{"compound": "non-crystalline (TiO₂)₀.₇₅₈(Nb₂O₅)₀.₂₄₂", "method": "r2SCAN+rVV10", "remark": "a learned potential made the glass; this method failed its lab check; its conductivities tend to be low", "Allen-Feldman thermal conductivity (100 K) [W/(m K)]": 0.468, "Allen-Feldman thermal conductivity (150 K) [W/(m K)]": 0.668, "Allen-Feldman thermal conductivity (200 K) [W/(m K)]": 0.812, "Allen-Feldman thermal conductivity (250 K) [W/(m K)]": 0.916, "Allen-Feldman thermal conductivity (400 K) [W/(m K)]": 1.09, "Allen-Feldman thermal conductivity (500 K) [W/(m K)]": 1.14}
{"compound": "non-crystalline Si₀.₆₆Zr₀.₁₉La₀.₁₅O₁.₀₆N₀.₅₇", "method": "r2SCAN+rVV10", "remark": "a learned potential made the glass; this method failed its lab check; its conductivities tend to be low", "Allen-Feldman thermal conductivity (600 K) [W/(m K)]": 0.974}
{"compound": "non-crystalline (In₂O₃)₀.₆(SiO₂)₀.₄", "method": "r2SCAN+rVV10", "remark": "a learned potential made the glass; this method failed its lab check; its conductivities tend to be low", "Allen-Feldman thermal conductivity (100 K) [W/(m K)]": 0.391, "Allen-Feldman thermal conductivity (150 K) [W/(m K)]": 0.502, "Allen-Feldman thermal conductivity (200 K) [W/(m K)]": 0.575, "Allen-Feldman thermal conductivity (250 K) [W/(m K)]": 0.626, "Allen-Feldman thermal conductivity (400 K) [W/(m K)]": 0.704, "Allen-Feldman thermal conductivity (500 K) [W/(m K)]": 0.729}
{"compound": "non-crystalline (Ta₂O₅)₀.₇₅₅(Y₂O₃)₀.₁₃₂(ZrO₂)₀.₁₁₃", "method": "r2SCAN+rVV10", "remark": "a learned potential made the glass; this method failed its lab check; its conductivities tend to be low", "Allen-Feldman thermal conductivity (600 K) [W/(m K)]": 0.797}
{"compound": "amorphous Al68La32 oxide", "method": "r2SCAN+rVV10", "remark": "a learned potential made the glass; this method failed its lab check; its conductivities tend to be low", "Allen-Feldman thermal conductivity (100 K) [W/(m K)]": 0.411, "Allen-Feldman thermal conductivity (150 K) [W/(m K)]": 0.590, "Allen-Feldman thermal conductivity (200 K) [W/(m K)]": 0.722, "Allen-Feldman thermal conductivity (250 K) [W/(m K)]": 0.818, "Allen-Feldman thermal conductivity (400 K) [W/(m K)]": 0.977, "Allen-Feldman thermal conductivity (500 K) [W/(m K)]": 1.03}
{"compound": "non-crystalline O₆₀Al₄₀", "method": "r2SCAN+rVV10", "remark": "a learned potential made the glass; this method failed its lab check; its conductivities tend to be low", "Allen-Feldman thermal conductivity (600 K) [W/(m K)]": 1.93}
{"compound": "non-crystalline Si₄₃Se₅₇ (at.%)", "method": "r2SCAN+rVV10", "remark": "a learned potential made the glass; this method failed its lab check; its conductivities tend to be low", "Allen-Feldman thermal conductivity (100 K) [W/(m K)]": 0.138, "Allen-Feldman thermal conductivity (150 K) [W/(m K)]": 0.156, "Allen-Feldman thermal conductivity (200 K) [W/(m K)]": 0.167, "Allen-Feldman thermal conductivity (250 K) [W/(m K)]": 0.174, "Allen-Feldman thermal conductivity (400 K) [W/(m K)]": 0.184, "Allen-Feldman thermal conductivity (500 K) [W/(m K)]": 0.187}
{"compound": "non-crystalline Ge₁₅Sb₅₄Se₃₁ (at.%)", "method": "r2SCAN+rVV10", "remark": "a learned potential made the glass; this method failed its lab check; its conductivities tend to be low", "Allen-Feldman thermal conductivity (100 K) [W/(m K)]": 0.150, "Allen-Feldman thermal conductivity (150 K) [W/(m K)]": 0.157, "Allen-Feldman thermal conductivity (200 K) [W/(m K)]": 0.159, "Allen-Feldman thermal conductivity (250 K) [W/(m K)]": 0.161, "Allen-Feldman thermal conductivity (400 K) [W/(m K)]": 0.162, "Allen-Feldman thermal conductivity (500 K) [W/(m K)]": 0.162}
{"compound": "non-crystalline (SiO₂)₀.₇₄₇(BaO)₀.₂(P₂O₅)₀.₀₅₃", "method": "r2SCAN+rVV10", "remark": "a learned potential made the glass; this method failed its lab check; its conductivities tend to be low", "Allen-Feldman thermal conductivity (600 K) [W/(m K)]": 0.815}
{"compound": "non-crystalline (SiO₂)₀.₅₇₇(MgO)₀.₃₉₂(Al₂O₃)₀.₀₃₁", "method": "r2SCAN+rVV10", "remark": "a learned potential made the glass; this method failed its lab check; its conductivities tend to be low", "Allen-Feldman thermal conductivity (100 K) [W/(m K)]": 0.501, "Allen-Feldman thermal conductivity (150 K) [W/(m K)]": 0.723, "Allen-Feldman thermal conductivity (200 K) [W/(m K)]": 0.876, "Allen-Feldman thermal conductivity (250 K) [W/(m K)]": 0.983, "Allen-Feldman thermal conductivity (400 K) [W/(m K)]": 1.16, "Allen-Feldman thermal conductivity (500 K) [W/(m K)]": 1.22}
{"compound": "non-crystalline Ge₂₆Te₁₈Se₅₆ (at.%)", "method": "r2SCAN+rVV10", "remark": "a learned potential made the glass; this method failed its lab check; its conductivities tend to be low", "Allen-Feldman thermal conductivity (600 K) [W/(m K)]": 0.130}
{"compound": "non-crystalline Ge₂₁Sb₆Se₇₃ (at.%)", "method": "r2SCAN+rVV10", "remark": "a learned potential made the glass; this method failed its lab check; its conductivities tend to be low", "Allen-Feldman thermal conductivity (600 K) [W/(m K)]": 0.132}
{"compound": "non-crystalline (Y₂O₃)₀.₈₁₈(HfO₂)₀.₁₈₂", "method": "r2SCAN+rVV10", "remark": "a learned potential made the glass; this method failed its lab check; its conductivities tend to be low", "Allen-Feldman thermal conductivity (600 K) [W/(m K)]": 1.01}
{"compound": "non-crystalline Hf₀.₅₁Zr₀.₂₉Lu₀.₁₂Si₀.₀₈O₁.₂N₀.₄₉", "method": "r2SCAN+rVV10", "remark": "a learned potential made the glass; this method failed its lab check; its conductivities tend to be low", "Allen-Feldman thermal conductivity (100 K) [W/(m K)]": 0.387, "Allen-Feldman thermal conductivity (150 K) [W/(m K)]": 0.533, "Allen-Feldman thermal conductivity (200 K) [W/(m K)]": 0.644, "Allen-Feldman thermal conductivity (250 K) [W/(m K)]": 0.724, "Allen-Feldman thermal conductivity (400 K) [W/(m K)]": 0.854, "Allen-Feldman thermal conductivity (500 K) [W/(m K)]": 0.895}
{"compound": "non-crystalline (Ta₂O₅)₀.₅₀₉(Nb₂O₅)₀.₂₄₆(HfO₂)₀.₂₄₆", "method": "r2SCAN+rVV10", "remark": "a learned potential made the glass; this method failed its lab check; its conductivities tend to be low", "Allen-Feldman thermal conductivity (100 K) [W/(m K)]": 0.357, "Allen-Feldman thermal conductivity (150 K) [W/(m K)]": 0.479, "Allen-Feldman thermal conductivity (200 K) [W/(m K)]": 0.566, "Allen-Feldman thermal conductivity (250 K) [W/(m K)]": 0.629, "Allen-Feldman thermal conductivity (400 K) [W/(m K)]": 0.739, "Allen-Feldman thermal conductivity (500 K) [W/(m K)]": 0.775}
{"compound": "non-crystalline Si₀.₈₇Ca₀.₁₃O₀.₄₈N₀.₉₃", "method": "r2SCAN+rVV10", "remark": "a learned potential made the glass; this method failed its lab check; its conductivities tend to be low", "Allen-Feldman thermal conductivity (600 K) [W/(m K)]": 1.38}